W (Im-3m), uniaxial tension along [100] superimposed on a constant hydrostatic pressure of 8 GPa, other stress components relaxed, stress and strain relative to the hydrostatic state by r2SCAN => interatomic distance for the most elongated W–W neighbor pair under 0% tensile strain 3.142 Å, interatomic distance for the most elongated W–W neighbor pair under 1% tensile strain 3.174 Å, interatomic distance for the most elongated W–W neighbor pair under 2.5% tensile strain 3.221 Å, interatomic distance for the most elongated W–W neighbor pair under 5% tensile strain 3.299 Å, interatomic distance for the most elongated W–W neighbor pair under 7.5% tensile strain 3.378 Å, interatomic distance for the most elongated W–W neighbor pair under 10% tensile strain 3.456 Å